Calculated properties

bilayer manganite Ca2LaMn2O7 was studied in r2SCAN+U, where its states at the Fermi level equals 0.066 per eV per atom. ZnNi2TeO6 [Pnnm] was studied in r2SCAN+U, where its distance to the next valence band of its spin equals 0.00 eV. Within DFT-r2SCAN, FePd8Au2 [C2/m] is found to have a site moments (Fe) of 3.63 μB and a site moments (Au) of 0.04 μB. Y2Ni3AuSi4 [P-4m2] was studied in DFT-r2SCAN, where its field gradient Vzz (Y) equals 2.72 ×10²¹ V/m² and its field gradient's asymmetry (Y) equals 0.31. CaVTeO6 [P-31c] was studied in DFT-r2SCAN, where its gap slope with pressure equals -6.7 meV/GPa, its calculated gap slope with log volume equals 0.66 eV, its calculated least direct gap slope with log volume equals 0.30 eV, its log moment slope with log volume equals 0.31 and its hydrostatic bulk modulus equals 99.1 GPa. Within DFT-r2SCAN, Pt2FeAl [P4/mmm] is found to have a mean Bader basin volume (Pt) of 20.6 Å³, a mean Bader basin volume (Fe) of 10.6 Å³ and a mean Bader basin volume (Al) of 4.6 Å³. Within DFT-r2SCAN, Ca3YS4 [Pmmm] is found to have a unscreened plasma energy of free electrons of 3.32 eV, a least unscreened plasma energy over polarisations of 2.95 eV, a lowest plasmon of 1.69 eV, a width of clear window above plasmon of 2.27 eV, a sunlight absorbed by an opaque piece of 68 % and a daylight through a 10 nm film of 94 %. Within r2SCAN shifted to the HSE06 gap, CePdF6 [P-31c] is found to have an onset of direct absorption at 1 per μm of 3.11 eV, a calculated onset above band gap of 0.21 eV, an onset of direct absorption at 10 per μm of 3.18 eV, a direct absorption at 589 nm of 0.00 per μm and an efficiency of an ideal solar cell 0.5 μm thick by direct absorption of 3.3 %. Ba2BiCoO5 [Cmc21] was studied in r2SCAN+U, where its largest spin moment within a sphere equals 2.75 μB and its best other order less best altermagnet equals -52 meV per magnetic atom. KPuIrO6 [Imma] was studied in r2SCAN+U, where its nearest neighbours (Ir–O) equals 1.89 Å, its nearest neighbours (Pu–O) equals 2.06 Å and its nearest neighbours (K–O) equals 2.86 Å. Ba3Pd8Bi [R3m] was studied in DFT-r2SCAN, where its reflectance (450 nm) equals 47 %, its reflectance (550 nm) equals 47 %, its reflectance (633 nm) equals 48 % and its reflectance (650 nm) equals 48 %. Within r2SCAN+rVV10, C5H10BrN3O [P-1] is found to have a field gradient Vzz (O) of -14.6 ×10²¹ V/m², a field gradient's asymmetry (O) of 0.80, a quadrupole coupling size (O) of 9.02 MHz, a highest NQR line (O) of 2.47 MHz, a field gradient Vzz (Br) of 2.80 ×10²¹ V/m² and a field gradient's asymmetry (Br) of 0.82. Gd2Fe12P7 [Pm] was studied in DFT-r2SCAN, where its elastic constant (C44) equals 86.6 GPa, its elastic constant (C55) equals 85.8 GPa, its elastic constant (C66) equals 84.7 GPa, its elastic constant (C15) equals 6.6 GPa, its elastic constant (C25) equals -6.0 GPa and its elastic constant (C35) equals 2.6 GPa. The 237Np Mössbauer spectrum of RbAuNpSe3 [Cmcm] was studied in r2SCAN+rVV10, where its isomer shift against NpAl2 (Np) equals 5 mm/s. Rb2LiVS4 [Fddd] was studied in r2SCAN with spin–orbit coupling, where its r2SCAN gap with the coupling equals 1.81 eV. Within r2SCAN+rVV10, VS2 (vanadium disulfide) [R-3m] is found to have an absorption of a small sphere in water (400 to 700 nm) of 16 μm²/μm³ and an absorption of a small sphere in water (700 to 1350 nm) of 5.1 μm²/μm³. Within DFT-r2SCAN, Sr2Au3Ga4Ge [P-4m2] is found to have a volume of 21 Å³ per atom. Hf2Ni21B6 [Fm-3m] was studied in DFT-r2SCAN, where its colour CIELAB (L*) equals 78, its colour CIELAB (a*) equals 0.00, its colour CIELAB (b*) equals 3 and its colour CIELAB (C*) equals 3. Within DFT-r2SCAN, DyCr2Si2 [I4/mmm] is found to have a states at the Fermi level per eV per atom of its element (Dy 5d) of 0.41, a states at the Fermi level per eV per atom of its element (Cr 3d) of 0.56 and a states at the Fermi level per eV per atom of its element (Si 3p) of 0.19. Within r2SCAN+U, Tl2CdNiF6 [Fm-3m] is found to have a field gradient Vzz (Tl) of -0.005 ×10²¹ V/m², a field gradient's asymmetry (Tl) of 0.00, a field gradient Vzz (Cd) of 0.016 ×10²¹ V/m², a field gradient's asymmetry (Cd) of 0.00, a field gradient Vzz (Ni) of 0.00 ×10²¹ V/m² and a field gradient Vzz (F) of 8.84 ×10²¹ V/m². GdFeCoSi2 [I-4m2] was studied in DFT-r2SCAN, where its energy of formation equals -0.6 eV per atom. C18H12Br2N2Pd [P-1] was studied in r2SCAN+rVV10 shifted to the HSE06 gap, where its refractive index at 589 nm (at 29° from b) equals 1.74, its refractive index at 589 nm (at 27° from a) equals 2.34 and its refractive index at 589 nm (at 36° from c) equals 2.58. Within r2SCAN+rVV10 shifted to the HSE06 gap, CuAlAt4 [I-4] is found to have a refractive index at 589 nm (across c) of 2.42 and a refractive index at 589 nm (along c) of 2.46. Mn4RhS8 [C2/m] was studied in DFT-r2SCAN, where its plasma frequency equals 0.49 eV, its rms Fermi velocity equals 1.42 ×10⁵ m/s, its resistivity times mean free path equals 305 ×10⁻¹⁶ Ω m², its lowest plasma frequency equals 0.41 eV, its highest plasma frequency equals 0.57 eV and its resistivity times mean free path along best axis equals 234 ×10⁻¹⁶ Ω m².